Calculated properties

r²SCAN predicts that the (110) surface of cubic intermetallic ZrPtSn in F-43m, no. 216 has a surface energy of 1.9 J/m².
r2SCAN+rVV10 predicts that the (11-22) surface of hexagonal scandium hafnium antimonide (Sc3Hf2Sb3) in P63/mcm, no. 193 has a surface energy of 1.5 J/m².
r²SCAN predicts that the (011) surface of orthorhombic barium yttrium magnesium oxide (BaY2MgO5) in Immm, no. 71 has a surface energy of 1.2 J/m².
r²SCAN predicts that the (332) surface of tetragonal intermetallic Zr4NiCu in I422, no. 97 (NM calculation) has a surface energy of 1.8 J/m².